Computed values

Ta-Re-W compound Ta2Re2W3 (space group Cm, monoclinic) / HISS+SOC (remark: doubtful: it includes the strain energy of another functional's geometry) / mixing energy relative to Ta2W5 and Ta2Re5 in the C2/m structure: -97.30 meV per atom